First-principles data

bare W(110) surface, reaction Ru(chd)(CO)3 → Ru(chd)(CO)2* + CO* (Ru(chd)(CO)3 = tricarbonyl(1,3-cyclohexadiene)ruthenium), in-plane cell area 1.13 nm², pressure of the gas 10 Pa | transition-state theory on optB88-vdW//r2SCAN+rVV10 (remark: r2SCAN+rVV10 missed its lab check on sticking probabilities; the product can fall back, so it assumes a further step that takes 1 s) | base-10 logarithm of the per-site net rate in s⁻¹ at 150 °C, assuming no competing reactions: 3.0 | base-10 logarithm of the per-site net rate in s⁻¹ at 250 °C, assuming no competing reactions: 2.6 | base-10 logarithm of the per-site net rate in s⁻¹ at 350 °C, assuming no competing reactions: 2.2 | base-10 logarithm of the per-site net rate in s⁻¹ at 450 °C, assuming no competing reactions: 2.0
a-SiO₂ slab with 4.1 surface OH per nm², reaction Ru(dmbd)(CO)3 → Ru(dmbd)(CO)2* + CO (Ru(dmbd)(CO)3 = tricarbonyl(2,3-dimethylbutadiene)ruthenium) at a full inhibitor layer of bis(dimethylamino)dimethylsilane (bound by SiMe2(NMe2)2 + H* → SiC4H12N* + C2H7N; 2.1 per nm²), in-plane cell area 1.45 nm², pressure of the gas 10 Pa | transition-state theory on rev-vdW-DF2//r2SCAN+rVV10 (remark: not checked against measurements; one patch of a glass that a learned potential made; the slab has a lower form; with estimated vibrations) | base-10 logarithm of the per-site net rate in s⁻¹ at 150 °C, assuming no competing reactions: -24.7 | base-10 logarithm of the per-site net rate in s⁻¹ at 250 °C, assuming no competing reactions: -20.7 | base-10 logarithm of the per-site net rate in s⁻¹ at 350 °C, assuming no competing reactions: -17.9
amorphous Al2O3 with 7.2 OH per nm², reaction [C5H7O2]* + Mo(cht)(CO)3 → [C5H7O2]Mo(cht)(CO)2* + CO (Mo(cht)(CO)3 = tricarbonyl(cycloheptatriene)molybdenum) at a full inhibitor layer of acetylacetone (enol) (bound by Hacac + OH* → C5H7O2* + H2O; 3.6 per nm²), 1.11 nm² cell, gas at 10 Pa | transition-state theory on r2SCAN+rVV10 (remark: not checked against measurements; an unconfirmed saddle; one patch of a glass that a learned potential made; the separated products may be too high; the slab has a lower form; with estimated vibrations) | base-10 logarithm of the per-site net rate in s⁻¹ at 150 °C, assuming no competing reactions: -17.0 | base-10 logarithm of the per-site net rate in s⁻¹ at 250 °C, assuming no competing reactions: -13.7 | base-10 logarithm of the per-site net rate in s⁻¹ at 350 °C, assuming no competing reactions: -11.5
β-Si₃N₄(0001) terminated with 6.0 Cl/nm² and 6.0 NH/nm², reaction Mo(CO)6 → Mo(CO)5* + CO, in-plane cell area 1.50 nm², pressure of the gas 10 Pa | transition-state theory on optB88-vdW//r2SCAN+rVV10 (remark: r2SCAN+rVV10 missed its lab check on sticking probabilities) | base-10 logarithm of the per-site net rate in s⁻¹ at 150 °C, assuming no competing reactions: -12.2 | base-10 logarithm of the per-site net rate in s⁻¹ at 250 °C, assuming no competing reactions: -9.8 | base-10 logarithm of the per-site net rate in s⁻¹ at 350 °C, assuming no competing reactions: -8.0 | base-10 logarithm of the per-site net rate in s⁻¹ at 450 °C, assuming no competing reactions: -6.8
bare Ru(0001) surface, reaction RuO4 → RuO3* + O* at a full inhibitor layer of acetylacetone (enol) (bound by Hacac → C5H7O2* + ½ H2; 2.5 per nm²), less one molecule per cell,, in-plane cell area 1.57 nm², pressure of the gas 10 Pa | transition-state theory on optB88-vdW//r2SCAN+rVV10 (remark: not checked against measurements; other bonds change too; with estimated vibrations) | base-10 logarithm of the per-site net rate in s⁻¹ at 150 °C, assuming no competing reactions: 4.3 | base-10 logarithm of the per-site net rate in s⁻¹ at 250 °C, assuming no competing reactions: 4.3 | base-10 logarithm of the per-site net rate in s⁻¹ at 350 °C, assuming no competing reactions: 4.2
amorphous HfO2 with 6.7 OH per nm², reaction O-H* + SiMe2(tBu)(NMe2) → O-SiMe2(tBu)* + HNMe2 (SiMe2(tBu)(NMe2) = (tert-butyl)(dimethylamino)dimethylsilane), 1.19 nm² cell, gas at 10 Pa | transition-state theory on r2SCAN+rVV10 (remark: this method missed its lab check on sticking probabilities; one patch of a glass that a learned potential made) | base-10 logarithm of the per-site net rate in s⁻¹ at 150 °C, assuming no competing reactions: -7.6 | base-10 logarithm of the per-site net rate in s⁻¹ at 250 °C, assuming no competing reactions: -6.9 | base-10 logarithm of the per-site net rate in s⁻¹ at 350 °C, assuming no competing reactions: -6.5 | base-10 logarithm of the per-site net rate in s⁻¹ at 450 °C, assuming no competing reactions: -6.2
bare Cu(111) surface, reaction [C5H7O2]* + HfCp(NMe2)3 → NMe2* + [C5H7O2]Hf(C5H5)(NMe2)2* (HfCp(NMe2)3 = (cyclopentadienyl)tris(dimethylamido)hafnium) at a full inhibitor layer of acetylacetone (enol) (bound by Hacac → C5H7O2* + ½ H2; 2.7 per nm²), less one molecule per cell,, in-plane cell area 1.48 nm², pressure of the gas 10 Pa | transition-state theory on r2SCAN+rVV10 (remark: not checked against measurements; a product has no bond to the surface, and might desorb; an unconfirmed saddle; the product can fall back, so it assumes a further step that takes 1 s; with estimated vibrations) | base-10 logarithm of the per-site net rate in s⁻¹ at 150 °C, assuming no competing reactions: -3.4 | base-10 logarithm of the per-site net rate in s⁻¹ at 250 °C, assuming no competing reactions: -3.9 | base-10 logarithm of the per-site net rate in s⁻¹ at 350 °C, assuming no competing reactions: -4.7
TiN(100) (clean surface), reaction Si2Cl6 → SiCl3* + SiCl3*, in-plane cell area 1.16 nm², pressure of the gas 10 Pa | transition-state theory on rev-vdW-DF2//r2SCAN+rVV10 (remark: this method missed its lab check on sticking probabilities; the adsorbed molecule has a nearly broken bond; the product can fall back, so it assumes a further step that takes 1 s; with estimated vibrations) | base-10 logarithm of the per-site net rate in s⁻¹ at 150 °C, assuming no competing reactions: 0.4 | base-10 logarithm of the per-site net rate in s⁻¹ at 250 °C, assuming no competing reactions: 0.3 | base-10 logarithm of the per-site net rate in s⁻¹ at 350 °C, assuming no competing reactions: 0.2 | base-10 logarithm of the per-site net rate in s⁻¹ at 450 °C, assuming no competing reactions: 0.1